First-principles data

Formula & Symmetry & System & Functional & Result \\
\hline
AgInGeSe2S2 & C2 & substitutional gallium impurity at the germanium site (Ga_Ge) & the study of a defect (r2SCAN, along one configuration coordinate) & room-temperature width of the acceptor's emission band 0.29 eV; defect's Huang-Rhys factor 11.8 \\
rock-salt barium selenide & Fm-3m & substitutional potassium impurity at the barium site (K_Ba) & the study of a defect (r2SCAN, along one configuration coordinate) & room-temperature width of the acceptor's emission band 0.34 eV; defect's Huang-Rhys factor 24.7 \\
NaCaScSe3 & C2/m & substitutional arsenic impurity at the selenium site (As_Se) & the study of a defect (r2SCAN, along one configuration coordinate) & room-temperature width of the acceptor's emission band 0.37 eV; defect's Huang-Rhys factor 15.2 \\
Al5As3SeS2 & Pmc2_1 & substitutional germanium impurity at the arsenic site (Ge_As) & the study of a defect (r2SCAN+rVV10, along one configuration coordinate) & room-temperature width of the acceptor's emission band 0.36 eV; defect's Huang-Rhys factor 9.6 \\
GaAl4As3P2 & Cmc21 & Ge on As's site & the study of a defect (r2SCAN, along one configuration coordinate) & room-temperature width of the acceptor's emission band 0.22 eV; defect's Huang-Rhys factor 3.7 \\
(As4S4)(S8)4 & C222 & P on S's site & the study of a defect (r2SCAN+rVV10, along one configuration coordinate) & room-temperature width of the acceptor's emission band 0.23 eV; defect's Huang-Rhys factor 6.2 \\
Zn3RuI8 & P6_3mc & substitutional lithium impurity at the zinc site (Li_Zn) & the study of a defect (r2SCAN+rVV10, along one configuration coordinate) & room-temperature width of the acceptor's emission band 0.22 eV \\
PaON & Pnma & C on N's site & the study of a defect (r2SCAN, along one configuration coordinate) & room-temperature width of the acceptor's emission band 0.39 eV; defect's Huang-Rhys factor 7.4 \\